DFT results

| crystal | system | theory | remark | ⁷¹Ga C_Q [MHz] | quadrupolar asymmetry |
|---|---|---|---|---|---|
| amorphous In-Ga-Zn oxide (In:Ga:Zn = 2:1:1) | Ga atom (neighbours O at 1.83, 1.86 and 1.95 Å; H at 1.57 Å; nearest metal In at 3.02 Å; 1.57 Å from the defect) at interstitial H (charge -1; as H on metal; nearest metals Ga at 1.6 Å, Zn at 2.4 Å, In at 2.7 Å, In at 3.3 Å and In at 3.3 Å) | HSE06 on r2SCAN geometries | such values missed their lab check; a learned potential made the glass; usually not the lowest form at this charge | -28.5 | 0.74 |